First-principles data

With GGA-PBEsol, we obtain for Co on the Cu site ($\mathrm{Co_{Cu}}$) (9-fold site) in SrNi$_{4}$Cu$_{8}$ in I4/mmm (6.25% Co) a near-Fermi-level density of states (DOS, window half-width ≈ 0.4 eV) of 0.728 states/eV per atom, an electron spin polarization in an energy window around E$_{F}$ of -19.33 % and a largest local magnetic moment (spin contribution) of 1.494 μB.